First-principles data

Q: What does HSE06 hybrid DFT give for Zn substituting for Al paired with Cl substituting for O in α-Al₂O₃?
A: The binding energy (positive if bound) for Cl_O⁺¹ + Zn_Al⁺¹ → (Cl_O–Zn_Al)⁺² is 0.76 eV, the binding energy (positive if bound) for Cl_O⁺¹ + Zn_Al⁰ → (Cl_O–Zn_Al)⁺¹ is 0.79 eV and the binding energy (positive if bound) for Cl_O⁺¹ + Zn_Al⁻¹ → (Cl_O–Zn_Al)⁰ is 1.01 eV.

Task: estimate the HSE06 hybrid DFT result for Sr substituting for Hf paired with Mg substituting for Hf in ferroelectric orthorhombic HfO₂.
Answer: binding energy (positive if bound) for Mg_Hf⁻² + Sr_Hf⁻² → (Mg_Hf–Sr_Hf)⁻⁴ -0.56 eV

Task: estimate the HSE06 hybrid DFT result for an In-vacancy complex in diamond-cubic Ge [Fd3̄m].
Answer: binding energy (positive if bound) for Fermi level at the valence band maximum 1.61 eV, binding energy (positive if bound) for Fermi level in the middle of the gap 1.23 eV, binding energy (positive if bound) for Fermi level at the conduction band minimum 0.82 eV and binding energy (positive if bound) for neutral defects 1.61 eV

Q: What does PBE0 give for a Cu interstitial defect paired with C substituting for O in α-quartz SiO₂ [P3₂21] (remark: C_O–Cu_i(+3) may not be converged; the host may rearrange around C_O–Cu_i(+3))?
A: The binding energy (positive if bound) for C_O⁺² + Cuᵢ⁺¹ → (C_O–Cuᵢ)⁺³ is -1.53 eV.

Task: estimate the r2SCAN meta-GGA result for P substituting for N paired with Li substituting for Ga in hexagonal GaN (remark: Li_Ga–P_N(+2) can rearrange into a lower defect; Li_Ga–P_N can rearrange into a lower defect).
Answer: binding energy (positive if bound) for Li_Ga⁺¹ + P_N⁺¹ → (Li_Ga–P_N)⁺² 3.00 eV

Q: What does HSE06 hybrid DFT give for N substituting for O paired with Al substituting for Ga in beta-Ga₂O₃ (remark: Al_Ga–N_O(+3) has rearranged away from the named sites)?
A: The binding energy (positive if bound) for Al_Ga⁰ + N_O⁺³ → (Al_Ga–N_O)⁺³ is -0.07 eV.

Task: estimate the HSE06 hybrid DFT result for a Hf monovacancy paired with F substituting for O in HfZrO₄ [Pc] (ordered mixed crystal) (remark: F_O–v_Hf can rearrange into a lower defect; v_Hf can rearrange into a lower defect).
Answer: binding energy (positive if bound) for Fermi level in the middle of the gap 1.55 eV and binding energy (positive if bound) for Fermi level at the conduction band minimum 0.96 eV

Task: estimate the PBE0 result for a H interstitial defect paired with a Zr monovacancy in monoclinic ZrO₂ (remark: v_Zr can rearrange into a lower defect).
Answer: binding energy (positive if bound) for V_Zr⁻⁴ + Hᵢ⁺¹ → (V_Zr–Hᵢ)⁻³ 2.31 eV

Q: What does r2SCAN meta-GGA give for a N interstitial defect paired with a Si-on-C antisite defect in 4H-SiC (remark: Si_C–N_i(+3) can rearrange into a lower defect; Si_C–N_i can rearrange into a lower defect; N_i can rearrange into a lower defect)?
A: The binding energy (positive if bound) for Si_C⁺¹ + Nᵢ⁺² → (Si_C–Nᵢ)⁺³ is 2.67 eV.